[hybrid DFT (HSE06)] CoLi2GeS4 in Pc, #7, Te(S) defect (site 1 of 4), substitution level 1/16: lattice parameter a = 6.321 angstrom, lattice parameter b = 6.567 angstrom, lattice constant c = 10.11 angstrom, average nearest-neighbor distance at the 4-coordinate dopant site = 2.608 angstrom, atomic volume change ΔΩ/Ω_0 = 2.528 %
[DFT (PBEsol)] NiCo8Fe in Pm, #6, Ag(Fe) defect, substitution level 1/4: lattice parameter a = 2.468 angstrom, lattice parameter b = 4.001 angstrom, lattice constant c = 10.80 angstrom, average nearest-neighbor distance at the 12-coordinate dopant site = 2.532 angstrom, atomic volume change ΔΩ/Ω_0 = 1.523 %
[DFT (r2SCAN)] MgBaTe2O7 in Ama2, #40, Na(Ba) defect, substitution level 1/4: lattice parameter a = 5.564 angstrom, lattice parameter b = 15.32 angstrom, lattice constant c = 7.329 angstrom, average nearest-neighbor distance at the 10-coordinate dopant site = 2.929 angstrom, atomic volume change ΔΩ/Ω_0 = 0.099 %
[DFT (r2SCAN)] MgPd5 in R32: lattice parameter a = 4.806 angstrom, lattice constant c = 13.64 angstrom
[DFT (r2SCAN)] Cd3O2S in Cc, #9, Au(Cd) defect (next to 3 O), substitution level 1/18: lattice parameter a = 6.537 angstrom, lattice parameter b = 11.28 angstrom, lattice constant c = 6.523 angstrom, atomic volume change ΔΩ/Ω_0 = 0.006 %
[DFT (r2SCAN)] D022 vanadium trialuminide, Pd(Al) defect (site 1 of 2), substitution level 1/27: lattice parameter a = 3.753 angstrom, lattice constant c = 8.223 angstrom, average nearest-neighbor distance at the 12-coordinate dopant site = 2.736 angstrom, atomic volume change ΔΩ/Ω_0 = 0.267 %
[DFT (r2SCAN)] chalcopyrite AGSe, Cd(Ag) defect, substitution level 1/8: lattice parameter a = 6.022 angstrom, lattice constant c = 11.18 angstrom, average nearest-neighbor distance at the 4-coordinate dopant site = 2.690 angstrom, atomic volume change ΔΩ/Ω_0 = 1.842 %
[DFT (r2SCAN)] Ge2Si in P-3m1, #164, P(Ge) defect (site 1 of 4), substitution level 1/24: lattice parameter a = 3.946 angstrom, lattice constant c = 19.27 angstrom, average nearest-neighbor distance at the 4-coordinate dopant site = 2.352 angstrom, atomic volume change ΔΩ/Ω_0 = -0.637 %
[DFT (r2SCAN)] Zn6CdS7 in C2, #5: lattice parameter a = 12.19 angstrom, lattice parameter b = 5.460 angstrom, lattice constant c = 8.632 angstrom
[DFT (r2SCAN)] Mn5FeCo4 in P4/mmm (remark: doubtful): lattice parameter a = 2.852 angstrom, lattice constant c = 14.26 angstrom, D_calc = 8.108 g cm⁻³, mean nearest-neighbour distance = 2.466 angstrom, mean Fe–neighbor distance (8 nearest neighbors) = 2.492 angstrom
[DFT (r2SCAN)] Ga5VTi4 in P4/mmm, #123: lattice parameter a = 2.757 angstrom, lattice constant c = 19.81 angstrom, D_calc = 6.519 g cm⁻³, mean nearest-neighbour distance = 2.744 angstrom, separation of the closest pair of atoms = 2.714 angstrom
[DFT (r2SCAN)] V5RhPt4 in P4/mmm: lattice parameter a = 2.689 angstrom, lattice constant c = 19.20 angstrom
[DFT (r2SCAN)] CsCaCO3F in P-62m, Ge substituting for C (site 2 of 2), 1 in 6: lattice parameter a = 9.454 angstrom, lattice constant c = 4.540 angstrom, average nearest-neighbor distance at the 3-coordinate dopant site = 1.685 angstrom, atomic volume change ΔΩ/Ω_0 = 2.939 %
[DFT (r2SCAN)] Ca5Se4Te in I4/m, #87: lattice parameter a = 9.525 angstrom, lattice constant c = 6.043 angstrom
[DFT (r2SCAN)] Ta5B2P in Fmmm, #69: lattice parameter a = 8.723 angstrom, lattice parameter b = 8.723 angstrom, lattice constant c = 11.47 angstrom
[DFT (r2SCAN)] orthorhombic ruthenium diboride, Y(Ru) defect, substitution level 1/8: lattice parameter a = 2.894 angstrom, lattice parameter b = 4.672 angstrom, lattice constant c = 4.165 angstrom, average nearest-neighbor distance at the 8-coordinate dopant site = 2.399 angstrom, atomic volume change ΔΩ/Ω_0 = 4.722 %